Computed values

## TaNiP [Pnma]
r2SCAN results
shear elastic modulus: 105 GPa
E-modulus: 277 GPa
Poisson ratio: 0.31
ρ: 11.8 g cm⁻³
B: 247 GPa
universal anisotropy factor A$_U$: 0.14

## tetragonal BaScSi [P4/nmm]
r2SCAN results
magnetic moment on the barium atom: 0.11 μB
magnetic moment on the scandium atom: 0.30 μB
magnetic moment on the silicon atom: -0.05 μB

## chalcopyrite As$_2$BeGe
r2SCAN shifted to the HSE06 gap results
long-wavelength index of refraction: 3.26
clamped-ion dielectric permittivity ε(∞): 10.6
real part of the complex refractive index at 589 nm: 3.82
long-wavelength birefringence: 0.049
birefringence Δn at 589 nm: 0.079
direct-transition absorption onset at α = 1 × 10⁴ cm⁻¹: 2.26 eV

## BaSrH2Cl2 [P4mm]
r2SCAN results
average Bader volume of Ba: 25.2 Å³
average Bader volume of Sr: 19.1 Å³
average Bader volume of H: 11.9 Å³
average Bader volume of Cl: 30.4 Å³

## Ca2YHfP4 [P2/m]
r2SCAN results
3d-projected local density of states at the Fermi level per eV per calcium atom: 0.15
4d-projected local density of states at the Fermi level per eV per yttrium atom: 0.14
5d-projected local density of states at the Fermi level per eV per hafnium atom: 0.12
3p-projected local density of states at the Fermi level per eV per phosphorus atom: 0.51

## monoclinic Fe$_2$LiN$_3$Yb$_2$ [C2/c]
r2SCAN results
cell volume per atom: 13 Å³ per atom

## rhombohedral Ag$_2$La$_3$Ni$_7$ [R$\bar{3}$m]
r2SCAN results
average Bader volume of La: 20.1 Å³
average Bader volume of Ni: 14.6 Å³
average Bader volume of Ag: 17.4 Å³

## Ti2Pd3Pt3 [P63/mmc]
r2SCAN results
absorptive part ε$_2$ of the interband dielectric function averaged from 800 to 2500 nm: 29

## K3PmY2Se6 [C2/m]
r2SCAN+rVV10 results
m$_e$* along b: 0.48 m_e
effective mass of electrons along the crystallographic a axis: 0.48 m_e
electron effective mass perpendicular to the ab plane: 0.73 m_e

## tetragonal CaPt$_4$Sb$_3$Sr$_2$ [P$\bar{4}$m2]
r2SCAN results
absorptive part of the interband relative permittivity at 3 eV: 9.3
absorptive part of the interband relative permittivity at 5 eV: 6.1

## tetragonal AlMg$_5$Pd [P4/mmm]
r2SCAN results
optical reflectivity R at 450 nm: 79 %
optical reflectivity R at 550 nm: 75 %
optical reflectivity R at 633 nm: 75 %
optical reflectivity R at 650 nm: 75 %

## tetragonal BaCsNp$_2$O$_7$ [P4/mmm]
r2SCAN results
spontaneous magnetization: 0.057 T

## LaMgCuAg [F-43m]
r2SCAN results
ħω_p: 4.89 eV
Fermi-surface rms average of v$_F$: 4.07 ×10⁵ m/s
bulk resistivity × electron mean free path: 9.68 ×10⁻¹⁶ Ω m²

## ZnCrPuO6 [P-31c]
r2SCAN+U results
E$_f$: -2.1 eV per atom

## Cd2UOsO8 [Cmmm]
r2SCAN results
cell volume per atom: 13 Å³ per atom

## tetragonal Au$_6$GeMg [I4/mmm]
r2SCAN results
optical reflectivity R at 450 nm: 60 %
optical reflectivity R at 550 nm: 60 %
optical reflectivity R at 633 nm: 68 %
optical reflectivity R at 650 nm: 69 %

## triclinic CuC$_5$N$_2$H$_5$I [P$\bar{1}$]
r2SCAN+rVV10 results
elastic constant C$_{11}$: 23.6 GPa
elastic constant C$_{12}$: 13.0 GPa
elastic constant C$_{13}$: 16.8 GPa
elastic constant C$_{22}$: 28.7 GPa
elastic constant C$_{23}$: 31.1 GPa
elastic constant C$_{33}$: 57.4 GPa

## V3Ni12Al [P-6m2]
r2SCAN results
DOS(E$_F$): 0.52 per eV per atom

## tetragonal CaMnO$_8$Se$_2$ [I$\bar{4}$m2]
r2SCAN+U results
magnetic moment: 0.0 μB per atom

## orthorhombic Ca$_5$GaMg$_2$ [Pbam]
r2SCAN results
cell volume per atom: 32 Å³ per atom

## Mg2NbNi3Sb3 [Cc]
r2SCAN results
density-of-states mass of conduction electrons: 1.7 m_e
N$_c$ at room temperature: 5.8e+19 cm^-3
energy of the next conduction band above the lowest one: 0.03 eV
effective mass of holes: 0.76 m_e
effective hole mass for density of states calculations: 1.2 m_e
effective DOS N$_v$ (T = 300 K): 3.4e+19 cm^-3

## orthorhombic Cd$_2$HgO$_3$ [Imm2]
r2SCAN results
V$_{zz}$ at the Cd nucleus: 0.60 ×10²¹ V/m²
Cd-site field-gradient asymmetry parameter: 0.56

## monoclinic Br$_6$CuKSe [C2]
r2SCAN+rVV10 results
modulus of the copper nuclear quadrupole coupling e²Qq/h: 17.9 MHz
highest NQR transition frequency for Cu: 9.17 MHz
V$_{zz}$ at the Se nucleus: 2.74 ×10²¹ V/m²
Se-site field-gradient asymmetry parameter: 0.88

## monoclinic As$_2$La$_6$P$_3$Sb [C2/m]
r2SCAN+rVV10 results
N(E$_F$) including spin-orbit coupling: 0.05 per eV per atom